With transition-state theory on r²SCAN+rVV10, we obtain for tris(acetylacetonato)iridium adsorbed on a full inhibitor layer of (dimethylamino)trimethylsilane (bound by SiMe3(NMe2) + H* → SiC3H9* + C2H7N; 2.8 per nm²) on amorphous SiO₂ with 4.1 OH/nm² (in-plane cell area 1.45 nm², pressure of the gas 10 Pa) (remark: not checked against measurements; crowded by its periodic images; one patch of a glass that a learned potential made; the slab has a lower form; with estimated vibrations) a log10 of the equilibrium site occupancy (fraction of sites) by the intact molecule at 250 °C, neglecting reactions of -7.8. With transition-state theory on r²SCAN+rVV10, we obtain for HfI4 adsorbed on a full inhibitor layer of pyridine (bound by pyridine → C5H4N* + ½ H2; 4.7 per nm²), less one molecule per cell, on bare copper(111) (in-plane cell area 1.48 nm², pressure of the gas 10 Pa) (remark: not checked against measurements; the inhibitors move aside, over an unknown barrier; with estimated vibrations) a log10 of the equilibrium site occupancy (fraction of sites) by the intact molecule at 250 °C, neglecting reactions of 0.0. With transition-state theory on r²SCAN+rVV10, we obtain for MoO2Cl2 adsorbed on a full inhibitor layer of trimethylamine (bound by NMe3 → C3H8N* + ½ H2; 3.3 per nm²), less one molecule per cell, on bare Mo(110) (1.54 nm² cell, gas at 10 Pa) (remark: not checked against measurements; a better pose may have been missed; its electronic state is in doubt; with estimated vibrations) a log10 of the equilibrium site occupancy (fraction of sites) by the intact molecule at 400 °C, neglecting reactions of 0.0. With transition-state theory on optB88-vdW//r²SCAN+rVV10, we obtain for bis(cyclopentadienyl)ruthenium adsorbed on a full inhibitor layer of acetylacetone (enol) (bound by Hacac + NH2* → C5H7O2* + NH3; 3.4 per nm²), less one molecule per cell, on amorphous Si₃N₄ with 4.3×10¹⁴ cm⁻² NH₂ and 4.3×10¹⁴ cm⁻² NH (in-plane cell area 1.16 nm², pressure of the gas 10 Pa) (remark: not checked against measurements; one patch of a glass that a learned potential made; the slab has a lower form; with estimated vibrations) a log10 of the equilibrium site occupancy (fraction of sites) by the intact molecule at 250 °C, neglecting reactions of -4.5. Calculations on MoO2Cl2 adsorbed on a full inhibitor layer of butanethiol (bound by BuSH → C4H9S* + ½ H2; 5.4 per nm²), less one molecule per cell, on bare platinum(111) (in-plane cell area 1.67 nm², pressure of the gas 10 Pa) with transition-state theory on rev-vdW-DF2//r²SCAN+rVV10 (remark: not checked against measurements; it binds more strongly between the inhibitors; rates may be too high at low temperature; the adsorbed precursor is ionized, so this holds only at about one per cell; with estimated vibrations) yield a log10 of the equilibrium site occupancy (fraction of sites) by the intact molecule at 400 °C, neglecting reactions of -6.2. Calculations on H2O adsorbed on a full inhibitor layer of benzaldehyde (bound by benzaldehyde → C7H5O* + ½ H2; 2.0 per nm²) on bare tungsten(110) (in-plane cell area 1.48 nm², pressure of the gas 10 Pa) with transition-state theory on r²SCAN+rVV10 (remark: this method missed its lab check on layers' densities and losses; includes a rearrangement of the surface) yield a log10 of the equilibrium site occupancy (fraction of sites) by the intact molecule at 250 °C, neglecting reactions of -7.3. With transition-state theory on r²SCAN+rVV10, we obtain for acetic acid adsorbed on amorphous Al₂O₃ with 7.2 OH/nm² (in-plane cell area 1.11 nm², pressure of the gas 10 Pa) (remark: not checked against measurements; includes a surface proton's move; one patch of a glass that a learned potential made; the slab has a lower form) a log10 of the equilibrium site occupancy (fraction of sites) by the intact molecule at 250 °C, neglecting reactions of -0.3. With transition-state theory on rev-vdW-DF2//r²SCAN+rVV10, we obtain for HfCl4 adsorbed on a full inhibitor layer of 3-hexyne (bound by hexyne → C6H9* + ½ H2; 2.8 per nm²) on bare (100) face of TiN (in-plane cell area 1.78 nm², pressure of the gas 10 Pa) (remark: not checked against measurements; its electronic state is in doubt; with estimated vibrations) a log10 of the equilibrium site occupancy (fraction of sites) by the intact molecule at 250 °C, neglecting reactions of -10.1. Calculations on tetrakis(dimethylamido)titanium adsorbed on a full inhibitor layer of aniline (bound by aniline + OH* → C6H6N* + H2O; 2.7 per nm²), less one molecule per cell, on amorphous TiO₂ with 4.1 OH/nm² (in-plane cell area 1.46 nm², pressure of the gas 10 Pa) with transition-state theory on optB88-vdW//r²SCAN+rVV10 (remark: not checked against measurements; one patch of a glass that a learned potential made; with estimated vibrations) yield a log10 of the equilibrium site occupancy (fraction of sites) by the intact molecule at 250 °C, neglecting reactions of -0.9. Calculations on (dimethylamino)trimethylsilane adsorbed on bare ruthenium(0001) (in-plane cell area 1.01 nm², pressure of the gas 10 Pa) with transition-state theory on r²SCAN+rVV10 yield a log10 of the equilibrium site occupancy (fraction of sites) by the intact molecule at 250 °C, neglecting reactions of -0.8. With transition-state theory on r²SCAN+rVV10, we obtain for MoO2Br2 adsorbed on 2×1-reconstructed Si(100) with both atoms of each dimer terminated by one H apiece (in-plane cell area 1.18 nm², pressure of the gas 10 Pa) (remark: not checked against measurements) a log10 of the equilibrium site occupancy (fraction of sites) by the intact molecule at 250 °C, neglecting reactions of -9.4. Calculations on HfI4 adsorbed on a full inhibitor layer of aniline (bound by aniline + OH* → C6H6N* + H2O; 4.2 per nm²), less one molecule per cell, on amorphous HfO₂ with 6.7 OH/nm² (in-plane cell area 1.19 nm², pressure of the gas 10 Pa) with transition-state theory on r²SCAN+rVV10 (remark: not checked against measurements; one patch of a glass that a learned potential made; with estimated vibrations) yield a log10 of the equilibrium site occupancy (fraction of sites) by the intact molecule at 250 °C, neglecting reactions of -8.3. With transition-state theory on rev-vdW-DF2//r²SCAN+rVV10, we obtain for HfCl4 adsorbed on a full inhibitor layer of butanethiol (bound by BuSH + OH* → C4H9S* + H2O; 5.2 per nm²), less one molecule per cell, on amorphous InGaZnO₄ with 6.9 OH/nm² (in-plane cell area 1.16 nm², pressure of the gas 10 Pa) (remark: not checked against measurements; one patch of a glass that a learned potential made; the slab has a lower form; with estimated vibrations) a log10 of the equilibrium site occupancy (fraction of sites) by the intact molecule at 250 °C, neglecting reactions of -8.6. With transition-state theory on HSE06-D3(BJ)//r²SCAN+rVV10, we obtain for MoO2Cl2 adsorbed on a full inhibitor layer of ethanol (bound by EtOH + OH* → C2H5O* + H2O; 4.7 per nm²) on amorphous Ta₂O₅ with 4.7 OH/nm² (in-plane cell area 1.27 nm², pressure of the gas 10 Pa) (remark: not checked against measurements; one patch of a glass that a learned potential made; the slab has a lower form; with estimated vibrations) a log10 of the equilibrium site occupancy (fraction of sites) by the intact molecule at 400 °C, neglecting reactions of -7.9. Calculations on H2 adsorbed on a full inhibitor layer of butylphosphonic acid (bound by BuPO3H2 + OH* → PC4H10O3* + H2O; 4.5 per nm²) on hydroxylated m-ZrO₂(-111), bridging OH coverage 4.5 nm⁻² (in-plane cell area 1.33 nm², pressure of the gas 10 Pa) with transition-state theory on rev-vdW-DF2//r²SCAN+rVV10 (remark: r2SCAN+rVV10 missed its lab check on layers' densities and losses; the reference surface relaxed to a lower form) yield a log10 of the equilibrium site occupancy (fraction of sites) by the intact molecule at 250 °C, neglecting reactions of -6.6. Calculations on butylphosphonic acid adsorbed on disordered RuO₂/Ru(0001) with 3.8 OH nm⁻², a stand-in for ruthenium's native oxide (in-plane cell area 1.57 nm², pressure of the gas 10 Pa) with transition-state theory on optB88-vdW//r²SCAN+rVV10 (remark: not checked against measurements; a lower, reacted state exists; its electronic state is in doubt; one patch of a glass that a learned potential made) yield a log10 of the equilibrium site occupancy (fraction of sites) by the intact molecule at 250 °C, neglecting reactions of 0.0.